First-principles data

compound; symmetry; system; theory; remark; result
monoclinic Sc-Ir-Sn compound Sc₅Ir₆Sn; C2/m, No. 12; neutral iridium-on-scandium antisite defect (Ir_Sc) (site 2 of 3), 24-atom supercell, referenced to the pure elements; r²SCAN+SOC; doubtful: it includes the strain energy of another functional's geometry; defect formation energy 3.4 eV
Bi4Sb2Se3Te6; P3m1; neutral Bi vacancy (site 1 of 4), 45-atom cell; HSE06+D3(BJ); doubtful: the moment doesn't fit the electron count, so bands are partly filled on this k-mesh; "calculated width of the largest electronic gap close to E_F 0.355 eV; calculated occupied-unoccupied gap 0.000 eV; total magnetic moment per cell 2 μ_B; largest local magnetic moment (spin contribution) 0.424 μ_B"
orthorhombic Zr-Ta-Co-Ga compound Zr₅TaCoGa₂; Ama2, No. 40; dopants on mutually distant sites; HSE06 hybrid DFT; -; density of states N(E) averaged over approximately E_F ± 0.4 eV 0.756 states/eV per atom
Hf3TiTe8; R-3m; sheet, 3 layers; rev-vdW-DF2; doubtful; density of states N(E) averaged over approximately E_F ± 0.2 eV 0.257 states/eV per atom